DFT results

Calculations on Cs₂AgIn₃Te₆ (space group #15) with r2SCAN+rVV10 yield an energy of formation of -0.72 eV per atom.

With Ziman's formula (on r2SCAN's electron-phonon coupling, with PBEsol's spin-orbit correction), we obtain for CsAu2Zn (space group R-3m) (spin-orbit: if heavy) a rise of the phonon-limited resistivity with temperature at 300 K in r2SCAN, with any correction for spin-orbit coupling of 0.339 % per K.

Calculations on a (101̄0)-oriented VMo₂ surface (space group #164) with r²SCAN yield a surface energy of 3.24 J/m².

With r²SCAN, we obtain for WPtBe₄ (space group #216) a density of 11.18 g/cm³, a cohesive energy of 4.97 eV/atom and a states at Fermi level of 0.603 per eV per atom.

Calculations on Na₃VOS₃ (space group #36) with HSE06 yield a computed least direct gap of 3.02 eV, a density of 2.26 g/cm³ and an energy above competing phases of -18 meV/atom.

With r²SCAN, we obtain for GaGe₂Si₄As (space group #160) a lattice thermal conductivity in its best direction at 300 K by the Boltzmann equation in r2SCAN of 49.78 W/(m K).

Calculations on Ga₄Al₃Ge₁₄P₇ (space group #25) with r²SCAN yield a bulk modulus of 79 GPa.

Calculations on Cs4KNiO4 (space group Pbca) with r2SCAN+U (remark: without scattering by spins) yield a lattice thermal conductivity along a at 300 K by the Boltzmann equation in r2SCAN+U of 0.33 W/(m K), a lattice thermal conductivity along b at 300 K by the Boltzmann equation in r2SCAN+U of 0.40 W/(m K), a lattice thermal conductivity along c at 300 K by the Boltzmann equation in r2SCAN+U of 0.55 W/(m K), a lattice thermal conductivity in its best direction at 300 K by the Boltzmann equation in r2SCAN+U of 0.55 W/(m K) and a mean lattice thermal conductivity with one isotope of each element at 300 K by the Boltzmann equation in r2SCAN+U of 0.44 W/(m K).

With r²SCAN, we obtain for Al₃Si₉O₃N₁₃ (space group #176) a net moment of 0.00 μB per atom.

With r²SCAN, we obtain for Sr₃Ti₂TaO₉ (space group #165) (remark: the magnetic order is undecided) a largest atomic moment of 0.21 μB, a magnetisation of 0.00 T, a size of the spin polarisation at Fermi level of 0.00 % and a lead of parallel spins over the best other order of -5 meV per magnetic atom.

Calculations on perovskite strontium hafnium sulfide (space group #62) (wavelength: 546, thickness: 2000, diameter: 80, bias: 5, gap: HSE06, bands: semilocal) with AMSET (on r2SCAN's bands) yield a mobility of electrons in the photodiode of 31.1 cm²/(V s) and a mobility of holes in the photodiode of 24.6 cm²/(V s).

As measured, VS4 (C2/c) has a band gap of 1.0 eV (approximate). Calculations on patronite vanadium tetrasulfide with r2SCAN+rVV10 yield a computed band gap of 1.37 eV.

Calculations on CaPtSn (space group F-43m) with r²SCAN yield a computed band gap of 0.00 eV.

Calculations on Ge₄WO₁₁ (space group #2) with r²SCAN yield an energy of formation of -1.90 eV per atom.

Calculations on LaNi₁₂ (space group #139) with r²SCAN yield a shear modulus of 67 GPa and a Young's modulus of 176 GPa.

With Boltzmann equation in PET-MAD, on a structure that the potential relaxed and DFT didn't, we obtain for LiIn₄P₃TeS (space group #160) (temperature: 300) a share of the lattice thermal conductivity that is tunnelling between modes at 300 K by the Boltzmann equation in a learned potential of 0.50 %, a share of the heat-carrying phonons' scattering that is by four-phonon collisions at 300 K by the Boltzmann equation in a learned potential of 15.5 %, a free path beyond which half of the heat is carried at 300 K by the Boltzmann equation in a learned potential of 114.4 nm, a lattice thermal conductivity along a at 300 K by the Boltzmann equation in a learned potential of 19.65 W/(m K), a lattice thermal conductivity along b at 300 K by the Boltzmann equation in a learned potential of 19.65 W/(m K) and a lattice thermal conductivity along c at 300 K by the Boltzmann equation in a learned potential of 1.68 W/(m K).